At the DFT-r2SCAN level, Mg$_{2}$ZnF$_{6}$ [P$\bar{3}$m1] shows an rms displacement of Mg along c at 298 K of 0.103 angstrom, a r.m.s. amplitude of thermal vibration of Mg transverse to the c-axis at T = 298 K of 0.077 angstrom, an rms displacement of Zn along c at 298 K of 0.112 angstrom, a r.m.s. amplitude of thermal vibration of Zn transverse to the c-axis at T = 298 K of 0.078 angstrom, an rms displacement of F along c at 298 K of 0.101 angstrom and a r.m.s. amplitude of thermal vibration of F transverse to the c-axis at T = 298 K of 0.091 angstrom. At the DFT-r2SCAN level, La8GeAs3Se4 [R-3m] shows a plasma energy ħω_p of 3.7 eV, a square root of the mean-square Fermi velocity of 0.68 ×10⁶ m/s, an ω$_{log}$ of 15 meV, a ħω̄_2 of 16 meV, a λ⟨ω²⟩ of 58 meV² and a phonon energy at which the cumulative electron-phonon coupling λ(ω) reaches half its total of 16 meV.